DFT results

Crystal, Symmetry, System, Functional, Remark, Result, lab value
CaAlAsO, P63mc, "(11-20) surface, 9.7 Å film", r2SCAN+D3(BJ), -, E_vac − E_CBM 2.29 eV, -
Ca2P3Pt7Sc, I-4m2, "neutral phosphorus monovacancy (VP) (4-fold site), 26-atom supercell, elemental reference states", OFR2, doubtful: it includes the strain energy of another functional's geometry, formation energy E_f 3.43 eV, -
vanadium diselenide, Cmce, -, rVV10, -, D(E) averaged from about 0.4 eV below to about 0.4 eV above E_F 0.438 states/eV per atom; spin polarization near the Fermi level -34.41 %; highest spin magnetic moment among all atomic sites 0.921 μB, -
AgAlCd2Te4, I-42m, -, DFT (r2SCAN), -, electron effective mass 0.12 m0, -
Co4TaZr, F-43m, "iridium substitutional on cobalt (IrCo), substitution level 1/16", AM05, doubtful: it includes the strain energy of another functional's geometry, ΔE_sub -0.46 eV, -
CoGaPtTi (100), I-4m2, thickness t = 9.6 Å, hybrid DFT (HSE06), -, theoretical band gap 0.00 eV, -
Ca2O3SSr2, Imm2, -, DFT (r2SCAN), -, theoretical band gap 3.22 eV, -
Ir2La4Rh, C2/m, -, hybrid DFT (HSE06), -, D(E) averaged from about 0.2 eV below to about 0.2 eV above E_F 0.502 states/eV per atom, -
CoPd, P-3m1, "(10-10) surface, 9.1 Å film", WC, doubtful: it includes the strain energy of another functional's geometry, surface formation energy 2.18 J/m2, -
Ge5N8Si, Pm, "neutral silicon-on-germanium antisite (SiGe) (site 5 of 5), 28-atom supercell, elemental reference states", PBEsol+D3, doubtful: it includes the strain energy of another functional's geometry, formation energy E_f -2.76 eV, -
germanium disulfide (100), Fdd2, thickness t = 11.9 Å, BEEF-vdW, "doubtful: the cells may differ in a second way, such as a distortion that only some of them made, so their differences needn't come from the stated change", VBM depth below vacuum 6.50 eV, -
Ca4F5H3, P-43m, -, hybrid DFT (HSE06), -, crystallographic density D_x 2.635 g/cm3; ⟨d_NN⟩ 2.364 angstrom; cell length a 5.460 angstrom; mean interatomic distance between fluorine and its 4 nearest neighbouring atoms 2.364 angstrom; mean interatomic distance between hydrogen and its 4 nearest neighbouring atoms 2.365 angstrom, -
BNTi2, Cmcm, -, DFT (LDA), -, D(E) averaged from about 0.2 eV below to about 0.2 eV above E_F 0.356 states/eV per atom, -
Ta2Nb2MoSe10, Cm, "Sb substituting for Se (site 8 of 10), 1 in 30", rVV10, -, D(E) averaged from about 0.4 eV below to about 0.4 eV above E_F 0.620 states/eV per atom, -
Li2Na2PbSb2, R-3m, -, DFT (r2SCAN), -, cell volume per atom 25.8 Å³/atom, -
Cl2Se2Th, C2/m, -, r2SCAN+D3(BJ), -, theoretical smallest direct gap 1.442 eV, -
Au2BaS4Sn, I222, -, hybrid DFT (HSE06), -, cell volume per atom 27.2 Å³/atom, -
Ag5Pt3, R-3m, -, hybrid DFT (HSE06), -, D(E) averaged from about 0.4 eV below to about 0.4 eV above E_F 0.296 states/eV per atom, -
Br4Cl2IrLi2, P-1, -, optPBE-vdW, -, D(E) averaged from about 0.4 eV below to about 0.4 eV above E_F 0.692 states/eV per atom; mixing enthalpy with respect to R-3 Li2IrCl6 and R-3 Li2IrBr6 -0.298 meV/atom, -
La3Rh8Sr, R3m, "neutral lanthanum monovacancy (VLa) (next to 4 La and 12 Rh), 36-atom supercell, elemental reference states", DFT (r2SCAN), -, formation energy E_f 2.77 eV, -
MnPd8V2 (001), C2/m, thickness t = 11.7 Å, DFT (r2SCAN), -, ⟨d_NN⟩ 2.639 angstrom; vertical distance between the film's topmost and bottommost nuclei 11.19 angstrom; minimum nearest-neighbour distance 2.534 angstrom, -
Zr4GaSb, P4/mcc, "Hg substituting for Ga, 1 in 4", DFT (r2SCAN), -, cell length a 6.784 angstrom; length of lattice vector c 5.687 angstrom; mean dopant–neighbour distance over the 10 closest atoms 2.921 angstrom; relative change in mean atomic volume 1.190 %, -
O3ScV, R-3, -, hybrid DFT (HSE06), -, magnetic moment per atom 0.40 μB/atom, -
C4Ge5Si7, P1, "neutral silicon monovacancy (VSi) (site 1 of 7), 32-atom supercell, elemental reference states", DFT-PBEsol, doubtful: a label or description may not fit the structure that was computed, formation energy E_f -0.14 eV, -
Zn7S4Se3, R3, "neutral S vacancy (site 2 of 2), 28-atom cell, from the pure elements", DFT-PBEsol, -, formation energy E_f 3.72 eV, -
InGa4As2Sb3, I-4m2, -, DFT (r2SCAN), -, cell volume per atom 27.5 Å³/atom, -
C5Ti8, R-3m, "tin substitutional on titanium (SnTi) (3-fold site), substitution level 1/16", SOGGA, -, D(E) averaged from about 0.4 eV below to about 0.4 eV above E_F 0.478 states/eV per atom, -
CuRuZn2 (10-10), R-3m, thickness t = 7.7 Å, hybrid DFT (HSE06), -, theoretical band gap 0.00 eV, -
silicon carbide (010), Amm2, thickness t = 9.4 Å, DFT (LDA), -, theoretical band gap 0.00 eV, bulk SiC (phase not stated): band gap 3.23 eV (one of several polytypes)
B2Co5Si, Fmmm, "platinum substitutional on cobalt (PtCo) (3-fold site), substitution level 1/20", AM05, doubtful: it includes the strain energy of another functional's geometry, ΔE_sub 0.62 eV, -
beryllium diphosphide (001), P41212, thickness t = 8.5 Å, DFT (LDA), -, E_vac − E_CBM 4.48 eV, -
PtPd5GeSi2, Amm2, "Zn substituting for Pd (site 3 of 3), 1 in 20", PET-OMat-S (machine-learned potential), -, ΔE_sub 0.67 eV, -